Calculated properties

r2SCAN predicts that the Σ3 (111)[11̄0] symmetric tilt CSL boundary in CsCl-type NiAl with Al substituted by Mo (Al-site substitution, d = 1.8 Å from the GB plane, GB area per solute 0.57 nm²) (remark: not checked against measurements) has a bulk-to-segregation-site energy difference for the solute, substitutional in bulk NiAl as reference (negative = exothermic segregation) of -0.57 eV.